Computed values

Th3PN3 (#160) by DFT-HSE06 -> calculated band-gap energy 1.99 eV
Mg3BiSb (P3m1) by DFT-r2SCAN -> ρ 4.96 g/cm^3, energy above the lowest-energy combination of other phases 16 meV/atom, atomisation energy per atom 2.40 eV/atom
YCrGeO5 (Pbam), (121) surface by r2SCAN+U -> surface energy 1.56 J/m²
Tl2HfTe3 (P21/m) by DFT-r2SCAN -> volume 34.2 Å3/atom
HfTeO5 (#15) by DFT-r2SCAN -> shear modulus 114 GPa, elastic modulus 290 GPa
ZrNiB4 (Cmmm) by DFT-r2SCAN -> ρ 6.03 g/cm^3, energy above the lowest-energy combination of other phases 9 meV/atom, atomisation energy per atom 6.46 eV/atom, total DOS at the Fermi energy 0.29 per eV per atom
LaGaTe2(11-2) (#11) by r2SCAN+rVV10 -> surface energy 0.61 J/m²
Ba2LuBiO6 (#148) by r2SCAN with the gap of HSE06, with independent particles -> film k at 193 nm 0.03, index of refraction of the film at 193 nm 2.25
CsLa2AgS4 (#63) by r2SCAN+rVV10 -> net magnetization 0.00 Bohr magnetons per atom
NaCuSe2 (Pnnm) by r2SCAN+rVV10 -> bulk elastic modulus 34 GPa
Y3Ga5O12 (Ia-3d) by DFT-r2SCAN -> frequency of the highest optical mode at q = 0 neglecting LO–TO splitting 750 cm⁻¹
Ga4TiO8 (#12), temperature: 300, grain: 20 by DFT-PBEsol -> maximum directional κ_lat at T = 300 K from the phonon BTE with PBEsol force constants 15.73 W m⁻¹ K⁻¹, PBEsol-BTE mean phonon thermal conductivity at 300 K neglecting phonon-isotope scattering 8.89 W m⁻¹ K⁻¹, four-phonon scattering fraction for heat-carrying phonons at 300 K (BTE, PBEsol) 12.8 %, Λ50 (PBEsol phonon BTE, 300 K) 28.2 nm, phonon thermal conductivity in the a direction at 300 K from the BTE with PBEsol force constants 4.33 W m⁻¹ K⁻¹, lattice thermal conductivity along the b axis at 300 K from the Boltzmann transport equation with PBEsol 15.73 W m⁻¹ K⁻¹
BaCaSn (#62) by optB86b-vdW -> net magnetization 0.00 Bohr magnetons per atom
Cd2Ge2Sb3P (#5) by r2SCAN+rVV10 -> formation enthalpy -0.01 eV/atom
BaSr3Ti4O12 (#123) by the Bethe-Salpeter equation (on r2SCAN's bands) -> BSE-calculated electron–hole binding energy of the lowest-lying spin-singlet exciton 0.287 eV, singlet–triplet energy gap ΔEST 2.7 meV
Zr4Al2S (#12) by phonons alone in r2SCAN, at 300 K -> conduction-electron mean free path at 300 K calculated with r2SCAN plus any correction for spin-orbit interaction 4.1 nm, resistivity due to phonon scattering at 300 K, calculated with the r2SCAN functional and any correction for spin-orbit interaction 42.74 μΩ-cm
Pd4GaSn (#31) by OFR2 -> volume 15.5 Å3/atom
Zn3BeSe4 (#215) by DFT-r2SCAN -> r2SCAN phonon thermal conductivity in the a direction at 300 K from Boltzmann transport theory 15.97 W m⁻¹ K⁻¹, κph(300 K) parallel to b from the Peierls–Boltzmann equation at the r²SCAN level 15.97 W m⁻¹ K⁻¹, c-axis lattice thermal conductivity at 300 K from the Boltzmann transport equation with r2SCAN 15.97 W m⁻¹ K⁻¹, phonon mean free path at 50% cumulative lattice thermal conductivity at 300 K (BTE, r2SCAN) 125.0 nm, average LTC at 300 K excluding isotope scattering, from r2SCAN Boltzmann transport calculations 17.23 W m⁻¹ K⁻¹, 4ph scattering rate Γ_4ph normalised by the total rate for heat-carrying modes at 300 K (BTE with r2SCAN force constants) 13.3 %
BaAu2SnS4 (#20) by HSE06 with spin-orbit coupling where it matters, over all directions -> conduction-band effective mass 0.41 m_0
Pr2Cd5 (#72) by DFT-r2SCAN -> mean imaginary relative permittivity ε″ due to interband transitions in the 800–2500 nm range 35.4, average 700–1350 nm optical absorption per particle volume for a small spherical nanoparticle in water 5.8 μm² per μm³, average 400–700 nm optical absorption per particle volume for a small spherical nanoparticle in water 13.8 μm² per μm³
MoTe2 (#11) by r2SCAN+rVV10 -> ωp (E ∥ a) 1.08 eV, ħω_p,b 1.18 eV, plasma energy along the c direction 0.79 eV, free-carrier plasma frequency along the direction where it is highest 1.18 eV
Hg2Cd2ZnTe5 (C2), (30-2) surface by r2SCAN+rVV10 -> surface energy 0.34 J/m²
LaHfPd6(112) (#123) by DFT-r2SCAN -> vacuum work function 4.04 eV
CuGa2AsSe2 (#119) by DFT-HSE06 -> calculated direct gap Eg^dir 0.89 eV